First-principles data

strained cells' levels (r²SCAN, without spin-orbit coupling) gives orthorhombic Bi2Se3 (temperature: 300, bands: hse06, carriers: electrons, doping: 19) a deformation potential Ξ of the conduction band of 2.3 eV.
r²SCAN predicts that MgNH (P4/nmm) (temperature: 300, carriers: electrons, doping: 19) has a deformation potential Ξ of the conduction band of 3.6 eV and an ion-clamped dielectric constant passed to AMSET of 3.5.
strained cells' levels (r²SCAN, without spin-orbit coupling) gives SnSe2 (R-3m) (temperature: 300, bands: hse06, carriers: electrons, doping: 19) a deformation potential Ξ of the conduction band of 2.2 eV.
strained cells' levels (r²SCAN, without spin-orbit coupling) gives LuAgCd3Se5 (P3m1) (temperature: 300, bands: hse06, carriers: electrons, doping: 19) a deformation potential Ξ of the conduction band of 4.2 eV.